aqueous [Fe(C5H7O2)(OH)(H2O)3]⁺, octahedral, sextet, ligand bound by 2 carbonyl O; ligand, in any protonation state: acetylacetonate
functional: B3LYP-D4/C-PCM with no outer waters
shortest bond length from Fe to the ligand's carbonyl O: 1.975 Å
longest bond length from Fe to the ligand's carbonyl O: 2.023 Å
Fe–OH distance: 1.862 Å
r_min(Fe–O_water): 2.142 Å
largest Fe–Ow bond distance: 2.153 Å